| formula | symmetry | case | theory | ²⁷Al nuclear quadrupole coupling constant (NQCC) [MHz] | asymmetry of the EFG tensor | N↑ − N↓ in the atom's Voronoi cell [electrons] |
|---|---|---|---|---|---|---|
| θ-alumina | C2/m, no. 12 | Al vacancy (V(Al)), charge -2, spin 1/2, on the Al site with 4 O at a mean 1.77 Å, about Cs symmetry, nucleus: Al with 6 O at 1.80 to 2.09 Å, part of the defect, 6.34 Å from the atom with the most spin | hybrid DFT (HSE06) | -12.1 | 0.53 | 0.000 |